{"compound": "clean (111) surface of platinum", "system": "reaction Hf(NMe2)4 → Hf(NMe2)3* + NMe2* (Hf(NMe2)4 = tetrakis(dimethylamido)hafnium) at a full inhibitor layer of pyridine (bound by pyridine → C5H4N* + ½ H2; 4.2 per nm²), 1.67 nm² cell, gas at 10 Pa", "method": "transition-state theory on r2SCAN+rVV10", "remark": "not checked against measurements; from a constrained structure, not a true saddle; with estimated vibrations", "log10 A (s⁻¹), reaction from the adsorbed state, 250 °C": 7.9, "log10 of the rate constant from the adsorbed state in s⁻¹ at 250 °C": -23.1}
{"compound": "clean (111) surface of copper", "system": "reaction Ta(NtBu)(NMe2)3 → Ta(NtBu)(NMe2)2* + NMe2* (Ta(NtBu)(NMe2)3 = (tert-butylimido)tris(dimethylamido)tantalum) at a full inhibitor layer of aniline (bound by aniline → C6H6N* + ½ H2; 5.4 per nm²), less one molecule per cell,, 1.48 nm² cell, gas at 10 Pa", "method": "transition-state theory on r2SCAN+rVV10", "remark": "not checked against measurements; a surface atom is drawn up, over an unknown barrier; from a constrained structure, not a true saddle; the inhibitors move aside, over an unknown barrier; with estimated vibrations", "log10 A (s⁻¹), reaction from the adsorbed state, 250 °C": 10.5, "log10 of the rate constant from the adsorbed state in s⁻¹ at 250 °C": -19.6}
{"compound": "monoclinic HfO2(-111) hydroxylated to 2.3 OH/nm² at terminal sites and 2.3 OH/nm² at bridging sites", "system": "reaction HfCp(NMe2)3 → Hf(C5H5)(NMe2)2* + NMe2* (HfCp(NMe2)3 = (cyclopentadienyl)tris(dimethylamido)hafnium), 1.31 nm² cell, gas at 10 Pa", "method": "transition-state theory on r2SCAN+rVV10", "remark": "this method missed its lab check on sticking probabilities; with estimated vibrations", "log10 A (s⁻¹), reaction from the adsorbed state, 250 °C": 13.2, "log10 of the rate constant from the adsorbed state in s⁻¹ at 250 °C": 8.7}
{"compound": "bare TiN(100) surface", "system": "reaction [C6H6N]* + Ru(EtCp)(NC4H4) → EtCp* + [C6H6N]Ru(NC4H4) (Ru(EtCp)(NC4H4) = (ethylcyclopentadienyl)(pyrrolyl)ruthenium) at a full inhibitor layer of aniline (bound by aniline → C6H6N* + ½ H2; 4.5 per nm²), 1.78 nm² cell, gas at 10 Pa", "method": "transition-state theory on r2SCAN+rVV10", "remark": "not checked against measurements; from a constrained structure, not a true saddle; its electronic state is in doubt; with estimated vibrations", "log10 A (s⁻¹), reaction from the adsorbed state, 250 °C": 13.1, "log10 of the rate constant from the adsorbed state in s⁻¹ at 250 °C": -48.6}
{"compound": "amorphous SiO2 surface bearing 4.1 OH groups per nm²", "system": "reaction O-H* + Ni(dmap)2 → O-Ni(dmap)* + Hdmap (Ni(dmap)2 = bis(1-dimethylamino-2-propoxo)nickel) at a full inhibitor layer of (dimethylamino)trimethylsilane (bound by SiMe3(NMe2) + H* → SiC3H9* + C2H7N; 2.8 per nm²), 1.45 nm² cell, gas at 10 Pa", "method": "transition-state theory on r2SCAN+rVV10", "remark": "not checked against measurements; crowded by its periodic images; from a constrained structure, not a true saddle; its electronic state is in doubt; one patch of a glass that a learned potential made; the slab has a lower form; with estimated vibrations", "log10 A (s⁻¹), reaction from the adsorbed state, 250 °C": 10.3, "log10 of the rate constant from the adsorbed state in s⁻¹ at 250 °C": -16.9}
{"compound": "clean (0001) surface of ruthenium", "system": "reaction Ru(tmm)(CO)3 → Ru(tmm)(CO)2* + CO* (Ru(tmm)(CO)3 = tricarbonyl(trimethylenemethane)ruthenium) at a full inhibitor layer of butyltrihydroxysilane (bound by Si(nBu)(OH)3 → SiC4H11O3* + ½ H2; 5.1 per nm²), 1.57 nm² cell, gas at 10 Pa", "method": "transition-state theory on r2SCAN+rVV10", "remark": "not checked against measurements; a structure isn't fully relaxed; from a constrained structure, not a true saddle; the inhibitors move aside, over an unknown barrier; with estimated vibrations", "log10 A (s⁻¹), reaction from the adsorbed state, 250 °C": 12.5, "log10 of the rate constant from the adsorbed state in s⁻¹ at 250 °C": -41.1}
{"compound": "clean (0001) surface of cobalt", "system": "reaction Hf(NEtMe)4 → Hf(NEtMe)3* + NEtMe* (Hf(NEtMe)4 = tetrakis(ethylmethylamido)hafnium), 1.47 nm² cell, gas at 10 Pa", "method": "transition-state theory on r2SCAN+rVV10", "remark": "this method missed its lab check on sticking probabilities; from a constrained structure, not a true saddle; with estimated vibrations", "log10 A (s⁻¹), reaction from the adsorbed state, 250 °C": 14.9, "log10 of the rate constant from the adsorbed state in s⁻¹ at 250 °C": 12.1}
{"compound": "clean (110) surface of tungsten", "system": "reaction Hf(NMe2)4 → C8H23HfN4* + H* (by C-H scission; Hf(NMe2)4 = tetrakis(dimethylamido)hafnium) at a full inhibitor layer of diethyl disulfide (bound by Et2S2 → 2 C2H5S*; 2.7 per nm²), 1.48 nm² cell, gas at 10 Pa", "method": "transition-state theory on r2SCAN+rVV10", "remark": "not checked against measurements; the inhibitors move aside, over an unknown barrier; with estimated vibrations", "log10 A (s⁻¹), reaction from the adsorbed state, 250 °C": 8.5}
{"compound": "amorphous Al2O3 surface bearing 7.2 OH groups per nm²", "system": "reaction O-[C6H12BO2]* + MoO2Cl2 → O-MoOCl2(O[C6H12BO2])* at a full inhibitor layer of pinacolborane (bound by HBpin + H* → BC6H12O2* + H2; 2.7 per nm²), less one molecule per cell,, 1.11 nm² cell, gas at 10 Pa", "method": "transition-state theory on r2SCAN+rVV10", "remark": "not checked against measurements; one patch of a glass that a learned potential made; the slab has a lower form; with estimated vibrations", "log10 A (s⁻¹), reaction from the adsorbed state, 400 °C": 13.2, "log10 of the rate constant from the adsorbed state in s⁻¹ at 400 °C": -2.3}
{"compound": "clean (110) surface of molybdenum", "system": "reaction Si(OH)(OtBu)3 → Si(OtBu)3* + OH* (Si(OH)(OtBu)3 = tris(tert-butoxy)(hydroxy)silane) at a full inhibitor layer of butanethiol (bound by BuSH → C4H9S* + ½ H2; 5.9 per nm²), 1.54 nm² cell, gas at 10 Pa", "method": "transition-state theory on r2SCAN+rVV10", "remark": "not checked against measurements; a structure isn't fully relaxed; a surface atom is drawn up, over an unknown barrier; from a constrained structure, not a true saddle; with estimated vibrations", "log10 A (s⁻¹), reaction from the adsorbed state, 250 °C": 12.2, "log10 of the rate constant from the adsorbed state in s⁻¹ at 250 °C": -78.4}
{"compound": "wurtzite CoO(0001) with 5.7 bridging OH per nm² (a model of native cobalt oxide)", "system": "reaction MoO2Cl2 → MoO2Cl* + Cl* at a full inhibitor layer of butylphosphonic acid (bound by BuPO3H2 → PC4H10O3* + H*; 2.8 per nm²), 1.40 nm² cell, gas at 10 Pa", "method": "transition-state theory on r2SCAN+rVV10", "remark": "not checked against measurements; with estimated vibrations", "log10 A (s⁻¹), reaction from the adsorbed state, 400 °C": 14.5, "log10 of the rate constant from the adsorbed state in s⁻¹ at 400 °C": 5.0}
{"compound": "amorphous Si3N4 surface with 4.3 F atoms and 4.3 NH groups per nm²", "system": "reaction N-H* + Mo(PhEt)2 → N-Mo(PhEt)(PhEt·H)* (Mo(PhEt)2 = bis(ethylbenzene)molybdenum), 1.16 nm² cell, gas at 10 Pa", "method": "transition-state theory on r2SCAN+rVV10", "remark": "this method missed its lab check on sticking probabilities; a lower path may exist; crowded by its periodic images; its edge-sharing tetrahedra may be unusually reactive; one patch of a glass that a learned potential made; the slab has a lower form; with estimated vibrations", "log10 A (s⁻¹), reaction from the adsorbed state, 250 °C": 11.1, "log10 of the rate constant from the adsorbed state in s⁻¹ at 250 °C": -9.0}